First-principles data

DFT-HSE06 predicts that NiSi₂ (No. 225) (under biaxial strain of +2.4% in the (111) plane) (remark: without LO-TO splitting) has a highest phonon wavenumber at q = 0 (without LO–TO splitting) of 336 cm-1. DFT (LDA) predicts that SnGe₄Si (No. 44) (remark: without LO-TO splitting) has a highest phonon wavenumber at q = 0 (without LO–TO splitting) of 380 cm-1. DFT-PBEsol gives SnCdSiO₅ (No. 15) (under 16 GPa) (remark: without LO-TO splitting) a highest phonon wavenumber at q = 0 (without LO–TO splitting) of 1001 cm-1. DFT-HSE06 predicts that Ni₅Zr (No. 65) (+1.6% axial strain along [010] at fixed cross-section) (remark: without LO-TO splitting) has a highest phonon wavenumber at q = 0 (without LO–TO splitting) of 246 cm-1. optB88-vdW predicts that NiSn (P63/mmc) (remark: without LO-TO splitting) has a highest phonon wavenumber at q = 0 (without LO–TO splitting) of 239 cm-1. DFT-PBEsol predicts that beta-TiAl₂O₅ (No. 63) (+1% strain applied along the [001] axis) (remark: without LO-TO splitting) has a highest phonon wavenumber at q = 0 (without LO–TO splitting) of 867 cm-1. MEAM (force field) predicts that L12 Pt3Ni (Pm-3m) (+2.25% shear strain between [110] and [001]) (remark: without LO-TO splitting) has a highest phonon wavenumber at q = 0 (without LO–TO splitting) of 213 cm-1. DFT-r2SCAN predicts that FeVF₆ (No. 148) (under biaxial strain of -2% in the (0001) plane) (remark: without LO-TO splitting) has a highest phonon wavenumber at q = 0 (without LO–TO splitting) of 548 cm-1. DFT-r2SCAN gives CdRh₂Pt (No. 65) (remark: without LO-TO splitting) a highest phonon wavenumber at q = 0 (without LO–TO splitting) of 234 cm-1. PET-MAD-S 1.6 (machine-learned potential) gives AlCuSTe (No. 24) (remark: without LO-TO splitting) a highest phonon wavenumber at q = 0 (without LO–TO splitting) of 384 cm-1. MACE-MPA-0+D3(BJ) (machine-learned potential) gives H₂HgNCl (No. 51) (remark: without LO-TO splitting) a highest phonon wavenumber at q = 0 (without LO–TO splitting) of 3231 cm-1. DFT-PBEsol gives Cd₃MgBa₂Ge₄ (No. 21) (remark: without LO-TO splitting) a highest phonon wavenumber at q = 0 (without LO–TO splitting) of 238 cm-1. SevenNet-0 (machine-learned potential) gives HgAg₂GeS₃Te (No. 8) (under biaxial strain of -1.5% in the (001) plane) (remark: without LO-TO splitting) a highest phonon wavenumber at q = 0 (without LO–TO splitting) of 325 cm-1. DFT-PBEsol predicts that TaMoRhPt (Pmmm) (remark: without LO-TO splitting) has a highest phonon wavenumber at q = 0 (without LO–TO splitting) of 220 cm-1. DFT-PBEsol predicts that dolomite-type BaB₂SnO₆ (under biaxial strain of -1% in the (0001) plane) (remark: without LO-TO splitting) has a highest phonon wavenumber at q = 0 (without LO–TO splitting) of 1232 cm-1. DFT-r2SCAN predicts that Al₄InP₅ (No. 160) (remark: without LO-TO splitting) has a highest phonon wavenumber at q = 0 (without LO–TO splitting) of 476 cm-1.